BEEF-vdW run on Ta2AgCl12 (P-1, No. 2) finished: volume per atom = 29 A^3/atom
SevenNet-0 (machine-learned potential) run on V6Mo3MnCr2 (Cmmm, No. 65) finished: volume per atom = 13 A^3/atom
SevenNet-0+D3(BJ) (machine-learned potential) run on Cs3Rb2AgSb2 (R-3m, No. 166) finished: volume per atom = 43 A^3/atom
DFT-LDA run on Al2Ga2N2AsSb (Pmm2, No. 25) finished: volume per atom = 17 A^3/atom
TM run on YAgAs (P63/mmc, No. 194) finished: volume per atom = 20 A^3/atom
MACE-MPA-0+D3(BJ) (machine-learned potential) run on InGa5As6 (P3m1) finished: volume per atom = 24 A^3/atom
MACE-MPA-0 (machine-learned potential) run on ReRh2 (Immm, No. 71) finished: volume per atom = 14 A^3/atom
HSEsol run on Nb2Co3Cu (R-3m) (remark: doubtful: the cells may be in different spin or electronic states, so their differences needn't come from the stated change) finished: volume per atom = 12 A^3/atom
DFT (PBEsol) run on Na6TePo2 (Immm) finished: volume per atom = 33 A^3/atom
optB88-vdW run on antiperovskite Cr3PtN (remark: not the ground state; doubtful) finished: volume per atom = 11 A^3/atom
SevenNet-l3i5 (machine-learned potential) run on CdHfO3 (R-3, No. 148) finished: volume per atom = 14 A^3/atom
OFR2 run on Co2NiSi3P6 (C2) finished: volume per atom = 16 A^3/atom